compound & case & functional & remark & shortest Bi–Cu interatomic distance involving the solute [Å] & Bi solute charge from Bader analysis [e] & Voronoi polyhedral volume of the Bi solute atom [Å^3] \\
\hline
Bi at the Σ9 (111)/(-1-15)[1-10] asymmetric tilt grain boundary in fcc Cu & most stable site, one solute atom per 1.00 nm² & r2SCAN & - & 2.62 & 0.12 & 14.7 \\
bismuth at the coincidence-site-lattice interface between copper (111) and tantalum-terminated rock-salt TaN(111) & most favorable segregation site, 1 solute per 0.72 nm², supercell with 13:9 surface cells, rotation angle 13.9°, in-plane strains in TaN of -2.3% and -2.3% & r2SCAN & an idealized interface, with no sites tried inside the TaN; the partner has distorted & 2.65 & 0.10 & 13.7 \\